Crystal; Symmetry; Functional; Result
Cs₃TlV₂O₈; P3̄m1, no. 164; DFT-r2SCAN; "hole effective mass mh* in the (001) plane 4.1 m0; mh* (∥ c) 3.6 m0"
NaYCo₂F₈; Cmmm, no. 65; r2SCAN+U; hole mass along the a-axis 26 m0
BaSr₇Mn₃Ti₅O₂₄; Cm, no. 8; r2SCAN+U; "mh* (∥ b) 1.6 m0; hole mass along the a-axis 1.6 m0; mh* (∥ c) 3.0 m0"
Cs₂NiCrS₄; Fddd, no. 70; r2SCAN+rVV10; "hole mass along the a-axis 1.1 m0; mh* (∥ b) 3.4 m0"
ZrP₂S₆; Fdd2, no. 43; r2SCAN+rVV10; "mh* (∥ c) 1.6 m0; hole mass along the a-axis 2.4 m0; mh* (∥ b) 3.0 m0"
Sn₂Sb₂Te₄S; P3̄m1, no. 164; r2SCAN+rVV10; "hole effective mass mh* in the (001) plane 0.085 m0; mh* (∥ c) 0.19 m0"
Rb₄BeO₃; P1̄, no. 2; DFT-r2SCAN; "effective mass of holes in a direction inclined at 4° to [11̄0] 4.8 m0; effective mass of holes in a direction inclined at 14° to [111̄] 16 m0; hole mass 14° off the c-axis 27 m0"
C9H9N3O6RbS2V; P-1; r2SCAN+rVV10; "hole mass along the a-axis 2.8 m0; effective mass of holes in a direction inclined at 11° to [011̄] 28 m0"
CdSnSBr₂; Cmcm, no. 63; r2SCAN+rVV10; "mh* (∥ c) 1.5 m0; hole mass along the a-axis 1.9 m0; mh* (∥ b) 2.5 m0"
Li₂RaSiS₄; I4̄2m, no. 121; DFT-r2SCAN; "hole effective mass mh* in the (001) plane 1.2 m0; mh* (∥ c) 1.2 m0"
NaCaAlSi₂O₇; Cmm2, no. 35; DFT-r2SCAN; "mh* (∥ c) 2.4 m0; mh* (∥ b) 24 m0"
ordered Cs₀.₅K₀.₅CaBi; P4mm, no. 99; r2SCAN+rVV10; "hole effective mass mh* in the (001) plane 2.3 m0; mh* (∥ c) 13 m0"